Computed values

Calculations on Rb2MgHf2O6 (R-3) with r2SCAN yield a computed lowest direct bandgap including spin-orbit interaction of 4.63 eV.
With r2SCAN+rVV10, we obtain for tantalum pentafluoride (TaF5) (Cc) a computed lowest direct bandgap including spin-orbit interaction of 6.21 eV.
With r2SCAN, we obtain for F5HgZr (P21/c) a computed lowest direct bandgap including spin-orbit interaction of 3.74 eV.
With r2SCAN+rVV10, we obtain for CaCd2Sb2 (P-3m1) a computed lowest direct bandgap including spin-orbit interaction of 0.44 eV.
Calculations on Cl3KLiTl (P21/m) with r2SCAN+rVV10 yield a computed lowest direct bandgap including spin-orbit interaction of 4.02 eV.
Calculations on BiBr6InSn (P-31c) with r2SCAN+rVV10 yield a computed lowest direct bandgap including spin-orbit interaction of 0.90 eV.
Calculations on KNaO4Te (P21/m) with r2SCAN yield a computed lowest direct bandgap including spin-orbit interaction of 3.46 eV.
Calculations on Cl6RbTlZn2 (C2/c) with r2SCAN+rVV10 yield a computed lowest direct bandgap including spin-orbit interaction of 4.54 eV.
With r2SCAN+rVV10, we obtain for S6SrUZr (P-31c) a computed lowest direct bandgap including spin-orbit interaction of 1.11 eV.
With r2SCAN, we obtain for IrLiSnZr (F-43m) a computed lowest direct bandgap including spin-orbit interaction of 2.17 eV.
With r2SCAN, we obtain for RuSbPo (P21/c) a computed lowest direct bandgap including spin-orbit interaction of 0.52 eV.
Calculations on F3Ge2I (C2221) with r2SCAN+rVV10 yield a computed lowest direct bandgap including spin-orbit interaction of 3.13 eV.